{"formula": "Ba2ZnGe", "sg": "P21/m", "xc": "r²SCAN", "states at the Fermi level [per eV per atom]": 0.21}